Relaxed structures from a DFT study of interstitial Ta in GaAs (F-43m)

They can include metastable forms and reference structures, such as a clean host or a free molecule. Learned potentials proposed many of the starting structures, and made any amorphous part.

A periodic cell (As128Ga128Ta, charge +2, net moment 3 μB), relaxed in HSE06:
257
Lattice="-11.3671 11.3671 11.3671 11.3671 -11.3671 11.3671 11.3671 11.3671 -11.3671" pbc="T T T"
Ga 11.367 11.365 -11.366
Ga 11.364 8.526 -8.526
Ga 8.527 11.367 -8.526
As 7.107 7.108 -7.101
As 12.786 7.108 -7.103
As 9.946 9.947 -7.105
As 7.106 12.786 -7.103
Ga 11.365 5.694 -5.682
Ga 8.526 8.53 -5.683
Ga 5.683 11.367 -5.681
Ga 11.366 11.363 -5.683
Ga 8.526 14.199 -5.682
As 7.108 4.269 -4.265
As 12.784 4.269 -4.26
As 4.263 7.106 -4.264
As 9.946 7.109 -4.262
As 7.103 9.947 -4.262
As 4.263 12.788 -4.261
As 9.946 12.784 -4.262
Ga 5.646 2.879 -2.867
Ga 17.057 2.845 -2.835
Ga 11.393 2.85 -2.816
Ga 8.526 5.694 -2.843
Ga 14.211 5.691 -2.835
Ga 5.683 8.526 -2.844
Ga 11.366 8.53 -2.842
Ga 2.842 11.365 -2.842
Ga 8.526 11.363 -2.842
Ga 5.681 14.202 -2.835
Ga 2.834 17.049 -2.835
As 12.804 1.437 -1.405
As 4.249 4.276 -1.417
As 9.948 4.269 -1.424
As 15.634 4.267 -1.422
As 7.106 7.108 -1.422
As 12.785 7.108 -1.423
As 4.262 9.945 -1.421
As 9.946 9.947 -1.42
As 7.107 12.785 -1.423
As 4.258 15.626 -1.422
As 7.022 1.504 -1.338
Ga 5.646 -0.025 0.037
Ga 11.393 0.026 0.008
Ga 17.057 0.007 0.003
Ga 2.837 2.837 -0.005
Ga 8.55 2.879 0.037
Ga 14.228 2.862 0.02
Ga 0.006 5.681 -0.007
Ga 5.688 5.688 -0.005
Ga 11.373 5.691 0.003
Ga 2.844 8.519 -0.007
Ga 8.527 8.526 0.001
Ga 5.69 11.361 -0.007
Ga 11.364 11.367 0.001
Ga 2.836 14.204 -0.004
Ga 8.519 14.202 0.003
Ga 5.663 17.031 0.02
Ga 2.834 19.887 0.003
As 1.42 -1.422 1.421
As 7.108 -1.423 1.427
As 12.784 -1.418 1.427
As 18.472 -1.419 1.421
As -1.42 1.421 1.421
As 4.249 1.425 1.434
As 9.948 1.418 1.427
As 15.634 1.42 1.425
As 1.42 4.259 1.417
As 7.101 4.276 1.434
As 12.787 4.267 1.425
As 18.468 4.25 1.408
As 4.267 7.106 1.417
As 9.947 7.106 1.421
As 15.617 7.101 1.408
As 1.417 9.944 1.415
As 7.105 9.945 1.421
As 4.275 12.792 1.408
As 1.424 15.643 1.408
As 7.105 15.626 1.425
As -1.422 18.473 1.421
As 4.258 18.473 1.425
Ga 5.681 -2.848 2.849
Ga 17.057 -2.835 2.849
Ga 2.834 -0.006 2.849
Ga 14.211 0.007 2.849
Ga 0.006 2.835 2.839
Ga 5.688 2.837 2.846
Ga 11.373 2.845 2.849
Ga 17.055 2.838 2.847
Ga 2.861 5.664 2.822
Ga 8.531 5.691 2.849
Ga 14.204 5.689 2.847
Ga 0.026 8.5 2.834
Ga 5.69 8.52 2.839
Ga 11.367 8.528 2.842
Ga 2.878 11.342 2.805
Ga 8.525 11.365 2.841
Ga -0.026 14.246 2.805
Ga 5.687 14.204 2.847
Ga 2.836 17.055 2.847
Ga 11.365 -2.84 2.852
Ga 8.526 -0.001 2.852
As 1.437 7.089 4.247
As 1.503 12.871 4.181
As 7.107 -4.259 4.266
As 12.786 -4.261 4.266
As 4.263 -1.422 4.264
As 9.946 -1.42 4.267
As 15.629 -1.419 4.264
As 1.418 1.418 4.266
As 7.106 1.42 4.266
As 12.785 1.419 4.266
As -1.419 4.257 4.267
As 4.267 4.259 4.264
As 9.947 4.263 4.264
As 15.617 4.25 4.259
As 7.108 7.108 4.266
As 12.785 7.106 4.264
As -1.421 9.947 4.258
As 4.268 9.944 4.267
As 9.946 9.947 4.262
As 7.107 12.787 4.265
As -1.423 15.636 4.267
As 4.275 15.643 4.259
Ga -2.971 8.397 5.555
Ga 0.128 11.496 5.555
Ga 5.69 -5.676 5.69
Ga 11.364 -5.684 5.684
Ga 17.048 -5.676 5.678
Ga 2.842 -2.841 5.686
Ga 8.526 -2.841 5.688
Ga 14.209 -2.839 5.684
Ga 5.683 -0.002 5.684
Ga 11.366 0 5.688
Ga 2.844 2.835 5.678
Ga 8.527 2.843 5.684
Ga 14.201 2.835 5.69
Ga 17.014 5.647 5.709
Ga 0.026 5.676 5.658
Ga 5.69 5.681 5.678
Ga 11.367 5.684 5.686
Ga 2.85 8.5 5.658
Ga 8.529 8.526 5.684
Ga 14.198 8.527 5.685
Ga 5.693 11.366 5.685
Ga 11.362 11.367 5.684
Ga -2.868 14.217 5.658
Ga 2.878 14.246 5.709
As 7.105 -7.104 7.106
As 12.787 -7.104 7.103
As 4.262 -4.262 7.106
As 9.946 -4.263 7.105
As 1.421 -1.42 7.105
As 7.103 -1.42 7.105
As 12.788 -1.42 7.105
As 4.262 1.421 7.103
As 9.946 1.422 7.105
As -4.259 4.257 7.107
As 1.417 4.257 7.102
As 7.105 4.263 7.103
As 12.787 4.263 7.106
As -1.421 7.1 7.105
As 4.268 7.109 7.102
As 9.946 7.104 7.105
As -4.268 9.947 7.105
Ta -1.421 9.947 7.105
As 1.425 9.947 7.105
As 7.109 9.947 7.105
As 12.783 9.947 7.105
As -1.421 12.793 7.105
As 4.268 12.785 7.107
Ga 11.367 -8.524 8.523
Ga 8.527 -5.684 8.525
Ga 14.201 -5.676 8.519
Ga 5.683 -2.839 8.525
Ga 11.366 -2.841 8.521
Ga 2.842 0 8.523
Ga 8.526 0 8.521
Ga -0.002 2.832 8.524
Ga 5.69 2.835 8.519
Ga 11.364 2.843 8.525
Ga 2.878 5.647 8.5
Ga 8.525 5.683 8.523
Ga 5.693 8.527 8.524
Ga 11.362 8.526 8.525
Ga 8.529 11.367 8.525
Ga -2.868 5.676 8.551
Ga -5.692 8.5 8.551
Ga 2.85 11.393 8.551
Ga 0.128 8.397 8.654
Ga -2.971 11.496 8.654
As 9.947 -7.104 9.946
As 7.106 -4.261 9.944
As 12.785 -4.259 9.943
As 4.262 -1.419 9.946
As 9.946 -1.42 9.942
As 1.419 1.419 9.945
As 7.107 1.419 9.943
As 12.786 1.42 9.944
As -1.423 4.257 9.943
As 4.275 4.25 9.95
As 9.945 4.263 9.946
As 7.107 7.106 9.945
As 12.784 7.108 9.944
As -7.11 9.944 9.943
As 4.268 9.949 9.943
As 9.946 9.947 9.947
As 7.108 12.786 9.944
As 1.503 7.023 10.029
As -4.279 7.089 9.962
As -1.421 9.947 9.951
Ga 8.531 -8.532 11.36
Ga 5.688 -5.678 11.363
Ga 2.834 -2.835 11.36
Ga 8.526 -2.84 11.357
Ga 5.681 0.007 11.36
Ga 11.365 -0.001 11.357
Ga 2.836 2.838 11.362
Ga 8.519 2.845 11.36
Ga -0.026 5.647 11.404
Ga 5.687 5.689 11.362
Ga 11.36 5.691 11.36
Ga -2.868 8.5 11.375
Ga 8.525 8.528 11.368
Ga 2.878 8.551 11.404
As 9.948 -4.259 12.783
As 1.42 -1.419 12.788
As 7.108 -1.418 12.783
As -1.422 1.421 12.788
As 4.258 1.42 12.784
As 9.944 1.418 12.783
As 1.424 4.25 12.801
As 7.105 4.267 12.784
As -1.423 7.109 12.794
As 4.275 7.101 12.801
Ga 8.55 -5.72 14.172
Ga 5.646 -2.816 14.172
Ga 2.834 0.007 14.207
Ga 8.499 0.026 14.201
Ga -0.007 2.835 14.216
Ga 5.663 2.862 14.189
Ga -2.848 5.681 14.216
Ga 2.836 5.689 14.213
Ga 8.519 5.691 14.207
As 7.022 -4.345 15.548
As 4.257 -1.418 15.634
As 1.417 1.419 15.633
As 7.088 1.437 15.614
As -1.422 4.263 15.631
As 4.258 4.267 15.631
Ga 5.675 0.026 17.025
Ga 2.834 2.845 17.045
Ga -2.842 2.843 17.053
As 4.257 -4.259 18.474
As -1.421 1.422 18.472
As 4.257 1.418 18.47
Ga 2.831 -0.001 19.891
As 1.418 1.42 21.312

A periodic cell (As128Ga128Ta, charge +1, net moment 2 μB), relaxed in HSE06:
257
Lattice="-11.3671 11.3671 11.3671 11.3671 -11.3671 11.3671 11.3671 11.3671 -11.3671" pbc="T T T"
Ga 11.35 8.495 -8.495
As 7.105 7.101 -7.102
As 12.791 7.092 -7.091
As 9.942 9.953 -7.108
As 7.111 12.784 -7.108
Ga 5.688 5.681 -5.68
Ga 11.361 5.676 -5.676
Ga 8.522 8.527 -5.684
Ga 5.685 11.364 -5.684
As 7.104 4.26 -4.261
As 12.784 4.261 -4.259
As 4.28 7.123 -4.265
As 9.942 7.106 -4.264
As 7.11 9.953 -4.263
As 4.264 12.785 -4.264
Ga 17.031 2.874 -2.858
Ga 5.685 2.84 -2.84
Ga 11.364 2.84 -2.841
Ga 2.883 5.725 -2.816
Ga 8.523 5.684 -2.841
Ga 14.196 5.693 -2.843
Ga 5.694 8.537 -2.839
Ga 11.361 8.528 -2.843
Ga 2.842 11.365 -2.841
Ga 8.529 11.371 -2.841
Ga 5.686 14.203 -2.843
Ga 2.851 17.038 -2.843
As 7.104 1.423 -1.418
As 12.785 1.421 -1.42
As 18.393 1.478 -1.363
As 4.26 4.254 -1.415
As 9.944 4.263 -1.422
As 15.613 4.272 -1.422
As 7.102 7.102 -1.42
As 12.78 7.11 -1.421
As 4.26 9.944 -1.42
As 9.943 9.947 -1.421
As 1.42 12.787 -1.422
As 7.105 12.785 -1.421
As 4.268 15.622 -1.421
As 1.43 18.455 -1.422
Ga 5.685 0.001 -0.001
Ga 11.364 0 -0.001
Ga 17.031 -0.016 0.033
Ga 2.819 2.846 0.004
Ga 8.526 2.843 0.001
Ga 14.201 2.843 0.001
Ga 0.004 5.662 0.004
Ga 5.684 5.681 0.006
Ga 11.364 5.683 -0.002
Ga 2.839 8.526 0.006
Ga 8.524 8.524 -0.001
Ga 0.001 11.368 0.001
Ga 5.681 11.366 -0.001
Ga 2.841 14.207 -0.002
Ga 0 17.043 0.001
Ga 19.719 2.944 0.102
Ga 0.102 22.562 0.103
As 7.104 -1.419 1.418
As 12.784 -1.417 1.42
As 4.26 1.427 1.412
As 9.944 1.42 1.421
As 15.613 1.42 1.431
As 21.305 1.413 1.377
As 1.428 4.27 1.428
As 7.107 4.264 1.422
As 12.783 4.262 1.42
As 4.265 7.107 1.422
As 9.946 7.104 1.419
As 1.422 9.949 1.422
As 7.105 9.947 1.419
As -1.422 12.787 1.421
As 4.262 12.788 1.419
As 1.42 15.625 1.42
As -1.422 18.455 1.431
As 1.51 -1.487 1.511
Ga 5.688 -2.839 2.84
Ga 11.361 -2.834 2.835
Ga 8.523 0.001 2.842
Ga 19.88 -0.012 2.824
Ga 0.004 2.846 2.82
Ga 5.684 2.847 2.84
Ga 11.364 2.839 2.842
Ga 8.529 5.682 2.841
Ga 14.204 5.68 2.839
Ga 0.005 8.526 2.84
Ga 5.687 8.529 2.841
Ga 11.371 8.522 2.834
Ga -2.842 11.366 2.842
Ga 2.84 11.372 2.841
Ga 8.526 11.368 2.835
Ga -0.003 14.207 2.842
Ga 5.68 14.213 2.834
Ga 2.838 17.046 2.839
Ga 17.036 -2.856 2.855
Ga 2.883 0.025 2.884
Ga 14.196 -0.001 2.851
Ga 17.02 2.825 2.873
Ga -2.817 5.725 2.884
Ga 2.851 5.694 2.852
Ga -2.844 17.038 2.851
As 7.105 -4.26 4.259
As 12.791 -4.249 4.25
As 4.28 -1.424 4.281
As 9.942 -1.422 4.264
As 15.626 -1.42 4.265
As 1.412 1.427 4.261
As 7.102 1.422 4.261
As 12.78 1.42 4.269
As -1.415 4.254 4.261
As 4.265 4.264 4.265
As 9.946 4.261 4.262
As 15.617 4.266 4.276
As -4.266 7.123 4.281
As 1.422 7.107 4.265
As 7.105 7.102 4.26
As 12.786 7.101 4.259
As -1.42 9.944 4.261
As 4.259 9.947 4.26
As 9.953 9.949 4.255
As -4.265 12.785 4.264
As 1.418 12.788 4.262
As 7.107 12.795 4.254
As -1.422 15.622 4.269
As 4.258 15.628 4.259
Ga 5.669 -5.67 5.67
Ga 11.35 -5.653 5.654
Ga 2.839 -2.839 5.688
Ga 8.522 -2.842 5.685
Ga 14.206 -2.837 5.687
Ga -0.002 0.001 5.685
Ga 5.694 0.003 5.695
Ga 11.361 -0.002 5.687
Ga -2.841 2.84 5.685
Ga 2.839 2.847 5.685
Ga 8.524 2.841 5.682
Ga 14.201 2.837 5.691
Ga -5.681 5.681 5.688
Ga 0.005 5.681 5.685
Ga 5.687 5.683 5.688
Ga 11.371 5.676 5.681
Ga -2.839 8.537 5.695
Ga 2.841 8.529 5.688
Ga 8.554 8.505 5.663
Ga -5.684 11.364 5.685
Ga -0.001 11.366 5.682
Ga 5.662 11.396 5.663
Ga -2.844 14.203 5.686
Ga 2.833 14.213 5.681
As 12.877 -7.015 7.038
As 4.259 -4.26 7.106
As 9.942 -4.266 7.112
As 1.418 -1.419 7.104
As 7.11 -1.421 7.111
As 12.785 -1.421 7.107
As -1.419 1.423 7.105
As 4.26 1.422 7.102
As 9.943 1.421 7.105
As -4.261 4.26 7.104
As 1.422 4.264 7.108
As 7.105 4.261 7.105
As 12.786 4.259 7.108
As -7.102 7.101 7.106
As -1.42 7.102 7.102
As 4.259 7.102 7.105
As 9.953 7.096 7.108
As 1.418 9.947 7.105
As 7.056 9.898 7.056
As 12.797 9.931 7.09
As -4.263 9.953 7.111
As -7.108 12.784 7.112
As -1.421 12.785 7.105
As 4.254 12.795 7.108
As 7.089 15.639 7.09
Ga 8.433 11.277 8.435
Ga 8.513 -5.702 8.513
Ga 5.685 -2.842 8.522
Ga 11.365 -2.84 8.527
Ga 2.842 0.001 8.524
Ga 8.529 0.001 8.529
Ga 0.001 2.843 8.527
Ga 5.681 2.841 8.525
Ga 11.365 2.839 8.526
Ga -2.842 5.684 8.524
Ga 2.84 5.682 8.53
Ga 8.526 5.677 8.526
Ga -5.684 8.527 8.522
Ga -0.001 8.524 8.525
Ga 11.399 8.506 8.51
Ga -2.841 11.371 8.529
Ga 2.835 11.368 8.526
Ga 5.662 8.505 8.555
As 9.938 -7.149 9.939
As 7.111 -4.266 9.942
As 4.264 -1.422 9.943
As 9.948 -1.421 9.949
As 1.42 1.42 9.945
As 7.105 1.421 9.944
As -1.422 4.263 9.945
As 4.262 4.261 9.946
As 9.946 4.26 9.947
As -4.265 7.106 9.943
As 1.418 7.104 9.946
As -1.421 9.947 9.944
As -7.108 9.953 9.942
Ta 9.888 12.731 9.889
As 12.779 -4.265 9.952
As 7.107 7.096 9.953
As 4.254 9.949 9.953
As 10.003 9.869 10.004
Ga 5.653 -5.653 11.351
Ga 2.834 -2.834 11.362
Ga 8.526 -2.84 11.366
Ga -0.002 0.001 11.364
Ga 5.686 -0.002 11.361
Ga -2.842 2.84 11.364
Ga 2.841 2.839 11.365
Ga 8.525 2.839 11.366
Ga -5.676 5.676 11.362
Ga -0.003 5.683 11.365
Ga 5.68 5.676 11.372
Ga -8.495 8.495 11.351
Ga -2.844 8.528 11.361
Ga 2.833 8.522 11.372
Ga 8.509 8.506 11.399
As 9.952 -4.265 12.779
As 4.25 -4.249 12.792
As 1.419 -1.417 12.785
As 7.106 -1.421 12.785
As -1.421 1.421 12.785
As 4.268 1.42 12.781
As -4.259 4.261 12.785
As 1.42 4.262 12.784
As 7.108 4.259 12.787
As -7.092 7.092 12.792
As -1.422 7.11 12.781
As 4.258 7.101 12.786
As 7.089 9.931 12.797
As 7.037 -7.015 12.878
Ga 5.686 -2.837 14.207
Ga 2.851 -0.001 14.196
Ga 0 2.842 14.202
Ga 5.691 2.837 14.202
Ga -2.844 5.693 14.196
Ga 2.838 5.68 14.205
As 4.265 -1.42 15.626
As 1.43 1.42 15.614
As -1.422 4.272 15.614
As 4.275 4.266 15.617
Ga 2.854 -2.856 17.037
Ga 0.032 -0.016 17.032
Ga 2.872 2.825 17.021
Ga -2.858 2.874 17.032
As -1.364 1.478 18.394
Ga 0.102 2.944 19.72
Ga 2.823 -0.012 19.88
As 1.376 1.413 21.306

A periodic cell (As128Ga128Ta, net moment 1 μB), relaxed in HSE06:
257
Lattice="-11.3671 11.3671 11.3671 11.3671 -11.3671 11.3671 11.3671 11.3671 -11.3671" pbc="T T T"
Ga 11.362 8.526 -8.527
As 12.783 7.107 -7.106
As 9.94 9.949 -7.108
Ga 11.365 5.685 -5.684
Ga 8.523 8.528 -5.686
Ga 5.697 11.392 -5.67
Ga 11.362 11.368 -5.685
Ga 8.519 14.212 -5.689
As 7.1 4.264 -4.265
As 12.783 4.263 -4.264
As 4.26 7.102 -4.261
As 9.943 7.107 -4.265
As 7.105 9.948 -4.261
As 12.783 9.948 -4.265
As 9.94 12.789 -4.267
As 4.27 12.795 -4.245
Ga 14.196 5.727 -2.886
Ga 11.379 2.849 -2.81
Ga 8.518 5.689 -2.847
Ga 5.68 8.528 -2.842
Ga 11.365 8.526 -2.844
Ga 2.842 11.367 -2.838
Ga 8.526 11.368 -2.84
Ga 5.692 14.211 -2.829
Ga 2.844 17.06 -2.829
As 15.743 4.375 -1.534
As 7.086 1.428 -1.429
As 12.842 1.477 -1.383
As 4.256 4.265 -1.424
As 9.935 4.267 -1.426
As 1.419 7.099 -1.414
As 7.1 7.107 -1.422
As 12.784 7.105 -1.422
As 4.261 9.946 -1.418
As 9.946 9.946 -1.422
As 1.424 12.791 -1.419
As 7.108 12.786 -1.414
As 4.265 15.633 -1.415
As 1.418 18.476 -1.414
Ga 14.369 3.003 -0.162
Ga 5.679 0 -0.001
Ga 17.017 0.013 -0.007
Ga 22.731 0 0.001
Ga 2.838 2.844 -0.002
Ga 19.888 2.843 -0.001
Ga 8.5 2.862 -0.021
Ga -0.003 5.681 0.006
Ga 5.669 5.693 -0.003
Ga 11.38 5.651 -0.007
Ga 2.837 8.528 0.003
Ga 8.53 8.52 -0.004
Ga 14.209 8.521 -0.001
Ga 0.005 11.372 0.003
Ga 5.684 11.364 0.002
Ga 11.367 11.364 0.001
Ga 2.843 14.211 0.003
Ga -0.004 17.052 0.002
As 1.417 -1.419 1.422
As 18.461 -1.406 1.408
As 4.26 1.424 1.417
As 9.834 1.417 1.422
Ta 12.769 1.404 1.438
As 21.309 1.421 1.42
As 15.59 1.476 1.367
As 12.843 4.225 1.364
As 1.419 4.261 1.424
As 7.086 4.27 1.413
As -1.42 7.106 1.425
As 4.255 7.109 1.423
As 9.961 7.094 1.408
As 1.419 9.948 1.424
As 7.108 9.94 1.419
As 12.788 9.942 1.42
As -1.42 12.786 1.424
As 4.261 12.784 1.422
As 1.417 15.628 1.422
As 7.099 15.622 1.422
As 4.254 18.466 1.422
Ga 2.838 0.005 2.836
Ga 19.885 0.002 2.839
Ga -0.003 2.84 2.841
Ga 5.679 2.842 2.841
Ga 17.017 2.849 2.829
Ga -2.842 5.685 2.843
Ga 2.838 5.685 2.845
Ga 8.511 5.698 2.816
Ga 14.215 5.651 2.828
Ga 0 8.526 2.846
Ga 5.681 8.526 2.841
Ga 11.369 8.518 2.839
Ga -2.841 11.368 2.846
Ga 2.84 11.367 2.844
Ga 8.526 11.363 2.84
Ga 0 14.207 2.844
Ga 5.68 14.203 2.843
Ga -2.841 17.049 2.841
Ga 2.835 17.048 2.843
Ga 11.342 -2.864 2.866
Ga 8.503 -0.024 2.865
Ga 14.199 -0.112 2.953
Ga 11.255 2.833 2.953
As 18.461 1.433 4.247
As 12.8 7.094 4.247
As 15.671 -1.453 4.294
As 4.259 -1.413 4.254
As 9.934 -1.432 4.274
As 1.417 1.419 4.26
As 7.089 1.416 4.269
As -1.421 4.264 4.262
As 4.259 4.261 4.263
As 9.914 4.304 4.294
As 15.633 4.267 4.273
As -4.261 7.107 4.265
As 1.422 7.108 4.268
As 7.102 7.105 4.26
As -1.419 9.949 4.267
As 4.263 9.947 4.262
As 9.948 9.941 4.26
As -4.259 12.789 4.268
As 1.421 12.788 4.266
As 7.106 12.783 4.261
As -1.421 15.631 4.262
As 4.26 15.628 4.262
As -4.262 18.47 4.26
As 12.786 1.416 4.374
Ga 8.515 -2.852 5.693
Ga 14.191 -2.853 5.694
Ga 2.837 -2.827 5.668
Ga 5.671 0 5.69
Ga 11.343 -0.024 5.705
Ga 2.838 2.837 5.681
Ga 8.514 2.824 5.694
Ga 14.228 2.862 5.708
Ga -5.679 5.689 5.69
Ga 0 5.682 5.682
Ga 5.683 5.68 5.68
Ga 11.392 5.698 5.698
Ga -2.84 8.528 5.685
Ga 2.844 8.531 5.689
Ga 8.527 8.524 5.681
Ga 14.211 8.52 5.678
Ga 0.001 11.369 5.69
Ga 5.684 11.365 5.683
Ga 11.367 11.362 5.682
Ga -2.837 14.212 5.688
Ga 2.842 14.21 5.687
As 9.95 -4.265 7.106
As 4.268 -4.238 7.079
As 7.102 -1.417 7.106
As 12.783 -1.428 7.119
As 4.254 1.419 7.109
As 9.939 1.416 7.119
As -4.261 4.264 7.108
As 1.418 4.256 7.1
As 7.102 4.261 7.106
As 12.795 4.27 7.122
As -7.104 7.107 7.108
As -1.419 7.103 7.103
As 4.263 7.1 7.102
As 9.948 7.105 7.106
As -4.265 9.948 7.103
As 7.106 9.943 7.102
As 12.789 9.94 7.1
As 1.433 9.961 7.114
As -1.407 12.8 7.114
As 4.262 12.784 7.104
As 9.947 12.783 7.102
Ga 8.532 -5.684 8.525
Ga 14.202 -5.684 8.525
Ga 5.683 -2.834 8.525
Ga 11.367 -2.849 8.536
Ga 2.835 -0.002 8.528
Ga 8.518 0 8.536
Ga -0.004 2.839 8.523
Ga 5.683 2.836 8.525
Ga 11.366 2.842 8.529
Ga -2.839 5.683 8.528
Ga 2.844 5.67 8.516
Ga 8.528 5.68 8.525
Ga -5.684 8.528 8.528
Ga 0.025 8.511 8.51
Ga 5.688 8.518 8.52
Ga 11.367 8.526 8.527
Ga -2.856 11.392 8.511
Ga 8.525 11.365 8.524
Ga -5.698 14.211 8.516
Ga 5.727 14.196 8.481
Ga 2.847 11.38 8.558
As 9.946 -7.107 9.948
As 7.129 -4.238 9.94
As 4.26 -1.421 9.948
As 9.954 -1.413 9.949
As 1.417 1.419 9.947
As -1.422 4.26 9.947
As 4.265 4.256 9.943
As 9.945 4.261 9.949
As -4.265 7.102 9.948
As 1.428 7.086 9.938
As 7.106 7.1 9.945
As -7.108 9.946 9.947
As -1.452 9.914 9.904
As 4.266 9.936 9.942
As 9.946 9.947 9.945
As -9.948 12.784 9.947
As 7.104 12.784 9.946
As 7.099 1.419 9.953
Ga 2.861 8.5 11.347
Ga 5.727 -5.64 11.379
Ga 8.54 -2.827 11.371
Ga 5.68 -0.002 11.373
Ga -2.84 2.839 11.371
Ga 2.843 2.839 11.365
Ga 8.527 2.837 11.37
Ga -5.685 5.683 11.373
Ga -0.001 5.68 11.366
Ga 5.692 5.67 11.364
Ga -8.529 8.528 11.371
Ga -2.853 8.514 11.384
Ga 8.519 8.531 11.363
Ga -0.112 11.256 11.375
As 7.104 -7.104 12.792
As 4.262 -4.262 12.792
As 7.106 -1.42 12.792
As -1.42 1.417 12.789
As 4.261 1.419 12.791
As 1.424 4.261 12.784
As 7.108 4.255 12.79
As -1.429 7.09 12.792
As 4.27 7.086 12.78
As 9.94 7.108 12.786
As 1.417 9.835 12.792
As -4.278 9.939 12.792
Ga 5.684 -2.841 14.21
Ga 2.84 -0.003 14.208
Ga 0.005 2.839 14.203
Ga 5.684 2.839 14.212
Ga -2.849 5.672 14.208
Ga 2.842 5.68 14.208
Ga -5.696 8.518 14.208
Ga 5.698 8.511 14.183
As 4.263 -1.421 15.629
As 1.419 1.417 15.628
As -1.413 4.26 15.621
As 4.261 4.26 15.63
As -4.266 7.102 15.625
As 1.416 7.09 15.637
Ga 5.681 0.001 17.049
Ga -2.827 2.837 17.035
Ga 2.837 2.839 17.048
Ga -5.684 5.683 17.043
Ga 5.68 5.683 17.047
Ga 0 5.672 17.057
As -4.238 4.268 18.446
As 4.255 1.418 18.467
As 1.419 4.255 18.476
Ga 2.838 -0.003 19.891
Ga -0.003 2.836 19.895
